According to DFT (r2SCAN), Ni2InSn2 (Pmmn) has an absorption cross section per unit volume of a small sphere in water from 400 to 700 nm of 17 μm²/μm³ and an absorption cross section per unit volume of a small sphere in water from 700 to 1350 nm of 4.2 μm²/μm³.

According to DFT (r2SCAN), Pt₂Zn₃Ge₂ (P6₃/mmc, hexagonal) has an absorption cross section per unit volume of a small sphere in water from 400 to 700 nm of 16 μm²/μm³ and an absorption cross section per unit volume of a small sphere in water from 700 to 1350 nm of 4.7 μm²/μm³.

At the DFT (r2SCAN) level, Pd6Ag2P (Fm-3m) shows an absorption cross section per unit volume of a small sphere in water from 400 to 700 nm of 21 μm²/μm³ and an absorption cross section per unit volume of a small sphere in water from 700 to 1350 nm of 6.0 μm²/μm³.

At the DFT (r2SCAN) level, Ti4Cu3Au (P4mm) shows an absorption cross section per unit volume of a small sphere in water from 400 to 700 nm of 14 μm²/μm³ and an absorption cross section per unit volume of a small sphere in water from 700 to 1350 nm of 3.7 μm²/μm³.